First-principles data

When the TmAu (110)/SrMoO₄ (101) interface is calculated with r2SCAN+rVV10, the shortest interfacial contact distance is 2.12 Å and the interfacial dipole energy is 1.68 eV. When Ia-3 Dy2O3(110) on F-43m BN(110) is calculated with r2SCAN+rVV10, the separation work is 1.84 J/m^2, the shortest interfacial contact distance is 1.48 Å and the interfacial dipole energy is -3.03 eV. When the Bi₂Te₃ (0001)/Sb₂Se₃ (101) interface is calculated with r2SCAN+rVV10, the separation work is 0.19 J/m^2, the shortest interfacial contact distance is 3.40 Å and the interfacial dipole energy is 0.05 eV. When MoRu deposited on a-HfO₂ is calculated with DFT-r2SCAN (remark: a learned potential made the glass; this method failed a lab check: effective work function on HfO₂), the effective workfunction Φ_eff is 4.065 eV.